DFT results

When tetragonal Sr2ZnGa7 (space group P-4m2, No. 115) is calculated with DFT (r2SCAN), the electron occupation of the 3d subshell per zinc atom is 10, the barycentre of the filled part of the Zn 3d band referenced to the Fermi energy is -7.53 eV, the electron occupation of the 4s subshell per gallium atom is 1.1, the barycentre of the filled part of the Ga 4s band referenced to the Fermi energy is -6.65 eV, the electron occupation of the 4p subshell per gallium atom is 2.4 and the barycentre of the filled part of the Ga 4p band referenced to the Fermi energy is -3.24 eV.
When monoclinic YMo2SbO9 (space group C2/c, No. 15) is calculated with r²SCAN shifted to the HSE06 gap, the long-wavelength limit of the optical refractive index n∞ is 2.04, the electronic contribution to the dielectric constant is 4.16, the real part of the complex refractive index at 589 nm is 2.10, the long-wavelength birefringence is 0.034, the refractive-index anisotropy at 589 nm is 0.040 and the V-number is 24.
We ran r²SCAN+rVV10 on Cs2TaNiSe4 (space group C2/c) and found that its conduction-band effective mass is 17.00 m₀.
We ran r²SCAN+rVV10 on monoclinic Cs2RbHoCl6 (space group P2_1/c, No. 14) and found that its conduction-band effective mass is 2.40 m₀.
We ran r²SCAN + spin-orbit coupling on SrYCuS3 (space group P21/m) and found that its SOC-induced valence-band spin splitting is 0.00 meV, its valence-band spin-splitting constant is 0.00 eV Å, its SOC-induced conduction-band spin splitting is 0.00 meV and its spin-splitting parameter α of the conduction band is 0.00 eV Å.
When monoclinic Pd8SbTe2 (space group C2/m, No. 12) is calculated with DFT (r2SCAN), the product of resistivity and electron mean free path along the least favourable axis is 24.6 ×10⁻¹⁶ Ω m².
We ran DFT (r2SCAN) on orthorhombic Sr3Pd2In9 (space group Immm, No. 71) and found that its electron occupation of the 4d subshell per palladium atom is 9.4, its barycentre of the filled part of the Pd 4d band referenced to the Fermi energy is -2.81 eV, its electron occupation of the 5s subshell per indium atom is 1.1, its barycentre of the filled part of the In 5s band referenced to the Fermi energy is -5.77 eV, its electron occupation of the 5p subshell per indium atom is 2.3 and its barycentre of the filled part of the In 5p band referenced to the Fermi energy is -2.65 eV.
We ran DFT (r2SCAN) on CaIrPtSi2 (space group I-4m2) and found that its hyperbolic window width is 0.00 eV and its average interband dielectric loss factor ε″ over the 800–2500 nm band is 26.
When monoclinic ordered Mg0.5Zn1.5Ag3 (space group P2_1/m, No. 11) is calculated with DFT (r2SCAN), the mean atomic volume is 16 Å3/atom.
We ran DFT (r2SCAN) on Ni3Ga4 (space group Ia-3d) and found that its unscreened plasma frequency is 3.30 eV, its rms electron group velocity at EF is 3.89 ×10⁵ m/s and its figure of merit ρ0λ is 20.6 ×10⁻¹⁶ Ω m².
We ran r²SCAN+rVV10 on orthorhombic AlPoCl (space group Pnnm, No. 58) and found that its effective hole mass for density of states calculations is 0.77 m₀, its effective DOS Nv (T = 300 K) is 1.7e+19 cm^-3 and its VB1–VB2 splitting is 0.00 eV.
We ran DFT (r2SCAN) on orthorhombic La(CN2)F (space group Cmcm, No. 63) and found that its elastic modulus c11 is 162 GPa, its elastic modulus c12 is 93.3 GPa, its elastic modulus c13 is 86.5 GPa, its elastic modulus c22 is 149 GPa, its elastic modulus c23 is 69.9 GPa and its elastic modulus c33 is 141 GPa.
We ran r²SCAN+rVV10 on tetragonal ScSnTe (space group P4/nmm, No. 129) and found that its Sc 3d partial density of states at the Fermi level per eV per Sc atom is 0.58, its Sn 5s partial density of states at the Fermi level per eV per Sn atom is 0.046, its Sn 5p partial density of states at the Fermi level per eV per Sn atom is 0.46, its Te 5s partial density of states at the Fermi level per eV per Te atom is 0.005 and its Te 5p partial density of states at the Fermi level per eV per Te atom is 0.27.
When tetragonal BaMg4Sn8 (space group I4/mmm, No. 139) is calculated with DFT (r2SCAN), the ratio of absorption cross-section to particle volume for a small sphere suspended in water at wavelengths of 400 to 700 nm is 9.6 μm²/μm³ and the ratio of absorption cross-section to particle volume for a small sphere suspended in water at wavelengths of 700 to 1350 nm is 2.5 μm²/μm³.
We ran DFT (r2SCAN) on Ca3Ni3Zn (space group Cmcm) and found that its ε2^inter(0.5 eV) is 62, its ε2^inter(0.75 eV) is 43, its ε2^inter(1 eV) is 30, its ε2^inter(1.25 eV) is 23, its ε2^inter(1.5 eV) is 19 and its ε2^inter(2 eV) is 14.
When MgSnN (space group C2/m) is calculated with r²SCAN+rVV10, the ε2^inter(0.5 eV) is 21, the ε2^inter(0.75 eV) is 24, the ε2^inter(1 eV) is 15, the ε2^inter(1.25 eV) is 9.9, the ε2^inter(1.5 eV) is 6.6 and the ε2^inter(2 eV) is 5.4.
When hexagonal BaMgGe (space group P6_3/mmc, No. 194) is calculated with r²SCAN shifted to the HSE06 gap, the long-wavelength limit of the optical refractive index n∞ is 4.28, the electronic contribution to the dielectric constant is 18.3, the real part of the complex refractive index at 589 nm is 3.22, the long-wavelength birefringence is 0.050, the refractive-index anisotropy at 589 nm is 0.309 and the energy at which direct absorption first reaches 1 per micrometre is 0.45 eV.
When CuMg14CoO16 (space group Pmmm) is calculated with r²SCAN+U, the density of states effective mass for electrons is 6.6 m₀, the effective density of states at the conduction band edge at room temperature is 4.2e+20 cm^-3, the energy separation to the next conduction band of the same spin is 2.03 eV, the effective hole mass is 4.7 m₀, the effective hole mass for density of states calculations is 5.6 m₀ and the effective DOS Nv (T = 300 K) is 3.3e+20 cm^-3.
We ran hybrid DFT (HSE06) on hexagonal BaIn(BO3)F2 (space group P6_3/m, No. 176) and found that its computed Eg is 5.5 eV.
When orthorhombic DyNiGe2 (space group Cmcm, No. 63) is calculated with DFT (r2SCAN), the ε′(633 nm) is 1.9 and the imaginary permittivity ε″ at 633 nm is 16.
We ran r²SCAN+U+rVV10 on Rb2WOCl5 (space group I4mm) and found that its hole eff. mass (ab plane) is 6.8 m₀ and its mh* along c is 29 m₀.
When monoclinic Tl2Fe2USe4 (space group C2/m, No. 12) is calculated with DFT (r2SCAN), the net magnetic moment μ is 0.4 μB per atom.
When hexagonal Sc3Ir3Ge2Si (space group P-62m, No. 189) is calculated with DFT (r2SCAN), the mean atomic volume is 16 Å3/atom.
When orthorhombic Zr5Sn (space group Cmmm, No. 65) is calculated with DFT (r2SCAN), the electron occupation of the 4d subshell per zirconium atom is 3.1, the barycentre of the filled part of the Zr 4d band referenced to the Fermi energy is -1.42 eV, the electron occupation of the 5s subshell per tin atom is 1.3, the barycentre of the filled part of the Sn 5s band referenced to the Fermi energy is -8.08 eV, the electron occupation of the 5p subshell per tin atom is 3.1 and the barycentre of the filled part of the Sn 5p band referenced to the Fermi energy is -2.87 eV.